ωB97X-D3(BJ) run on gas-phase protolysis Rh(CH2CHCHCH2)Cp + HCOOH → Rh(CH2CHCHCH2)(HCOO) + CpH finished: reaction entropy at 298 K and 1 bar = 10.1 J/(mol K), zero-point contribution to the reaction enthalpy = -4.1 kJ/mol
GGA-PBEsol run on rhodium aluminide (space group Pm3̄m), randomly distributed O interstitials, 11.8 defects per 100 lattice sites (remark: not fully relaxed) finished: density of states at the Fermi level = 0.31 states/(eV atom)
DFT-LDA run on NaCl-type MgO, film orientation: (001), biaxial strain: -1%, SG: I4/mmm, axes: pseudocubic, a ≤ b (remark: not checked against measurements) finished: lattice constant a = 4.120 Å, lattice constant b = 4.120 Å, lattice constant c = 4.186 Å, volume per formula unit = 17.77 Å³
ωB97M-V without VV10//ωB97X-D3(BJ) run on gaseous B(tBu)Cl2, name: (tert-butyl)dichloroborane finished: dipole moment = 1.43 D